First-principles data

crystal; system; method; Wiberg bond index (WBI) for the As-O bond to the departing group; partial charge on the central As from IAO population analysis [e]; IAO charge on the leaving O [e]; Wiberg bond index of the forming As–O bond
first transition state in the aqueous cleavage of the As-O bond of As(OH)2-OAs(OH)2 (a cluster model of the native oxide of a III-V compound of As) by OH⁻; "3 further explicit waters, etchant at 1 mol/L, associative path; at this point: As-O forms"; ωB97M-V/SMD//B3LYP-D4; 0.72; 1.32; -0.92; 0.17